Calculated properties

Mo3As2P (R32) was studied in r²SCAN, where its mean atomic volume equals 15.6 Å^3/atom.